Computed values

We ran transition-state theory on ωB97M-V//r²SCAN+rVV10 on the reaction [C4H12NSi]* + Mo(PhEt)2 → [C4H12NSi]Mo(PhEt)* + PhEt (Mo(PhEt)2 = bis(ethylbenzene)molybdenum) at a full inhibitor layer of bis(dimethylamino)dimethylsilane (bound by SiMe2(NMe2)2 + H* → SiC4H12N* + C2H7N; 2.1 per nm²) on amorphous SiO2 with 4.1 OH per nm² (1.45 nm² cell, gas at 10 Pa) (remark: not checked against measurements; from a constrained structure, not a true saddle; one patch of a glass that a learned potential made; the slab has a lower form; with estimated vibrations) and found that its log10 of the net rate per site in s⁻¹, ignoring competing reactions (150 °C) is -17.4, its log10 of the net rate per site in s⁻¹, ignoring competing reactions (250 °C) is -14.2 and its log10 of the net rate per site in s⁻¹, ignoring competing reactions (350 °C) is -12.2.